Compound, Space group, System, Theory, Remark, Result
Ruddlesden–Popper Ti2Sr3O7, -, "Cd dopant on a Ti site, sublattice concentration 1/8", GGA-PBEsol, -, energy of substitution 10.34 eV
ZrHf2C2N, "P-3m1, trigonal", -, GGA-PBEsol, without LO-TO splitting, highest phonon wavenumber at q = 0 (without LO–TO splitting) 643 cm⁻¹
Ac2KCsCl8, "Imma, orthorhombic", -, HSE, -, Cs–neighbour distance averaged over the 8 closest atoms 3.437 Å
ordered IrGa0.75Al0.25, "P4/mmm, tetragonal", "neutral H interstitial, 32-atom supercell, elemental reference states", MACE-MPA-0 (machine-learned potential), -, formation energy 0.96 eV
InAl3N3P, Pm, "neutral Al vacancy (site 1 of 3), 32-atom cell, from the pure elements", SevenNet-l3i5 (machine-learned potential), -, formation energy 4.48 eV
ZnAuGe, "F-43m, cubic", "(110) face, film 4.3 angstroms in thickness", r²SCAN, doubtful, average DOS within approximately ±0.2 eV of the Fermi level 0.391 states/eV per atom
triclinic CaGe2O5, -, "Rh dopant on a Ge site (site 1 of 3), sublattice concentration 1/8", PET-OMat-S (machine-learned potential), -, energy of substitution 3.09 eV
Nb4CrSi3, -, "(101) film, about 9 Å thick, with Ta for the outermost Nb", HISS, -, work function Φ 4.23 eV